First-principles data

| Formula | Symmetry | System | Theory | Remark | Result |
|---|---|---|---|---|---|
| SrAu3Ni2 | P6/mmm | - | DFT (PBEsol) | - | volume 17.9 Å³ per atom |
| A15 Cr3Pt | - | +2.25% biaxial strain parallel to (111), zero out-of-plane strain | r2SCAN-L | - | density of states within about 0.2 eV of the Fermi level 1.606 states/eV per atom; energy relative to the unstrained cell 20.60 meV/atom; mean in-plane stress, positive in tension 11.15 GPa |
| U2Pt2In | P4/mbm | - | DFT (PBEsol) | not the ground state | net magnetic moment 0.68 μB per atom |
| B2 PdAl | Pm-3m | - | GW (G0W0@PBEsol) | - | density of states within about 0.2 eV of the Fermi level 0.316 states/eV per atom; mean Fermi velocity 10.39 10⁵ m/s |
| LaNiSb | P63/mmc | - | HSE06 hybrid DFT | - | density of states within about 0.2 eV of the Fermi level 0.236 states/eV per atom |
| Ti2Al3Pt3 | R-3m | - | EAM (force field) | - | shear modulus (Hill average) 36.46 GPa; Young's modulus (Hill average) 100.1 GPa; elastic constant C11 210.0 GPa; elastic constant C12 122.9 GPa; elastic constant C13 95.27 GPa; elastic constant C33 159.0 GPa |
| TiSiO4 | Cmmm | - | DFT-LDA | - | volume 8.9 Å³ per atom |
| Co3Ni2 | R-3m | - | SCAN+rVV10 | - | density of states within about 0.2 eV of the Fermi level 0.857 states/eV per atom; spin polarisation near the Fermi level -68.79 %; largest spin moment on one atom 1.909 μB |
| Pt3AuSn8 | R-3 | pressure: 6 GPa | CHGNet 0.3.0 (machine-learned potential) | - | volume 22.3 Å³ per atom |
| Ni2Se3S | C2/m | - | rev-vdW-DF2 | - | volume 17.2 Å³ per atom |
| Hf5Zr3N8 | P2/m | (001) in-plane biaxial strain of -1.5% | r2SCAN meta-GGA | - | longest distance from Hf to its first shell of neighbours 2.260 Å; strain normal to the (001) plane 1.260 % |
| C18H10Cl2Bi2 | P21/c | - | HSE06+D3 | - | density 2.645 g/cm³; mean distance to the nearest neighbour 1.311 Å; lattice constant a 14.15 Å; lattice constant b 7.897 Å; lattice constant c 8.094 Å; β of the conventional cell 96.74 ° |
| FeRhNi6 | Fmmm | - | GAM | - | density of states within about 0.2 eV of the Fermi level 1.217 states/eV per atom; spin polarisation near the Fermi level -74.87 %; largest spin moment on one atom 3.050 μB |
| Hf3IrPdIn3 | P-6 | - | r2SCAN meta-GGA | - | lattice constant a 7.443 Å; lattice constant c 3.314 Å; density 12.31 g/cm³; mean distance to the nearest neighbour 2.800 Å; shortest distance from Ir to its first shell of neighbours 2.722 Å; longest distance from Ir to its first shell of neighbours 3.314 Å |
| MgRhF6 | P-3 | - | DFT (PBEsol) | doubtful | volume 12.4 Å³ per atom |
| InCoS2 | P63/mmc | - | MS2 | - | density of states within about 0.2 eV of the Fermi level 0.279 states/eV per atom |
| Ta4RuFe3 | P4/mmm | - | DFT (PBEsol) | - | formation energy -0.21 eV per atom |
| Y2AlBN4 | P-6m2 | - | DFT-LDA | doubtful: it includes the strain energy of another functional's geometry | formation energy -0.68 eV per atom |
| TiCo7 | Fm-3m | -1.5% biaxial strain in the (001) plane | vdW-DF2 | - | net magnetic moment 0.90 μB per atom |
| CsNa2VSe4 | I-42m | - | N12-SX | - | calculated smallest direct gap 2.057 eV |
| Ta3FePd | Cmme | - | MACE-MPA-0 (machine-learned potential) | - | shear modulus (Hill average) 63.73 GPa; Young's modulus (Hill average) 173.4 GPa; Poisson's ratio (Hill average) 0.360; longitudinal speed of sound in a polycrystal 4.491 km/s; transverse speed of sound in a polycrystal 2.100 km/s; elastic Debye temperature 278.2 K |
| Ba4Co | Fdd2 | - | MACE-MPA-0 (machine-learned potential) | - | shear modulus (Hill average) 6.83 GPa; Young's modulus (Hill average) 17.14 GPa; Poisson's ratio (Hill average) 0.255; longitudinal speed of sound in a polycrystal 2.301 km/s; transverse speed of sound in a polycrystal 1.319 km/s; elastic Debye temperature 117.3 K |
| Sn3Pb3Se5Te | P3m1 | - | HSE06 hybrid DFT | doubtful: it includes the strain energy of another functional's geometry | formation energy -0.48 eV per atom |
| W3TaSe8 | P-6m2 | - | PET-OMat-S (machine-learned potential) | doubtful: it includes the strain energy of another functional's geometry | formation energy -0.59 eV per atom |